crystal; functional; remark; result
ZrH on GaN(0001); r2SCAN with HSE06 band edges; this method failed its lab check; "electron barrier -0.40 eV; hole barrier 3.56 eV"
amorphous Hf0.7Sm0.3O1.85 deposited on 4H-SiC; r2SCAN with hybrid band edges; "a learned potential made the glass; this method failed a lab check: barrier for electrons; 4f levels left out"; electron barrier 0.621 eV
Ge(110) contacted by ScSi; r2SCAN with HSE06 band edges; -; "electron barrier 0.44 eV; hole barrier 0.21 eV"
P21/m Ir4Si5(001) on P42/mnm MnF2(101); r2SCAN+rVV10 with HSE06 band edges; this method failed a lab check: a barrier's change between two metals on one substrate; "electron barrier 2.21 eV; hole barrier 2.61 eV"
single-layer SnS on a Pt3Sn(111) electrode; r2SCAN+rVV10 with HSE06 band edges; "the sheet didn't stay whole; this method failed a lab check: a barrier's change between two contacts, against spectra"; "electron barrier 1.094 eV; hole barrier 1.044 eV"
CdS(10-10) contacted by Sc; r2SCAN with HSE06 band edges; "this method failed a lab check: a barrier's change between two contacts on one III–V crystal; this method failed a lab check: a barrier's change between two nitrides or other such compounds on Si or Ge"; "electron barrier -0.09 eV; hole barrier 2.25 eV"
α-Pt2Si(112)/tetragonal AlInP2(112) [zincblende (110)] stack; r2SCAN+rVV10 with HSE06 band edges; this method failed a lab check: a barrier's change between two metals on one substrate; "electron barrier 0.99 eV; hole barrier 1.20 eV"
GaN(0001) contacted by TaNi2Ga; r2SCAN with HSE06 band edges; this method failed its lab check; "electron barrier 1.07 eV; hole barrier 2.08 eV"
ZnO(10-10) contacted by Cu2Sb; r2SCAN with HSE06 band edges; this method failed its lab check; "electron barrier 0.10 eV; hole barrier 2.40 eV"
In2AsP(110) contacted by TiGe2; r2SCAN with HSE06 band edges; "this method failed a lab check: a barrier's change between two contacts on one III–V crystal; this method failed a lab check: a barrier's change between two nitrides or other such compounds on Si or Ge"; "electron barrier -0.14 eV; hole barrier 0.89 eV"
P-6m2 TaN(10-10) on I41/a BaMoO4(001); r2SCAN+rVV10 with HSE06 band edges; this method failed a lab check: a barrier's change between two metals on one substrate; "electron barrier 0.62 eV; hole barrier 4.90 eV"
CrB-type TaB(010)/orthorhombic InGaN2(010) [wurtzite (10-10)] stack; r2SCAN+rVV10 with HSE06 band edges; this method failed a lab check: a barrier's change between two metals on one substrate; "electron barrier -0.11 eV; hole barrier 1.71 eV"